Calculations on hexagonal IrLa3Pd2Sn3 [P-62m] with r2SCAN+SOC yield a density of states within about 0.4 eV of the Fermi level of 0.419 states/eV per atom. Calculations on the (11-20) surface of trigonal KLi2LuSb2 [P-3m1] (4.6 Å film) with HSEsol yield a calculated band gap of 1.50 eV. Calculations on monoclinic GaInS2Se [Cm] with HSE06 hybrid DFT yield a lattice constant a of 13.18 Å, a lattice constant b of 3.834 Å, a lattice constant c of 5.599 Å, a density of 4.250 g/cm³, a mean distance to the nearest neighbour of 2.366 Å and a β of the conventional cell of 115.2 °. Calculations on triclinic AgBr5ClKRe [P1] with GGA-PBEsol yield a volume of 31.1 Å³ per atom.